monoclinic zirconium aluminum silicide (Zr2AlSi) (#11) was studied in r²SCAN, where its plasma frequency equals 3.52 eV, its rms Fermi velocity equals 4.45 ×10⁵ m/s, its resistivity times mean free path equals 18.2 ×10⁻¹⁶ Ω m², its lowest plasma frequency equals 2.57 eV, its highest plasma frequency equals 4.65 eV and its resistivity times mean free path along best axis equals 10.4 ×10⁻¹⁶ Ω m².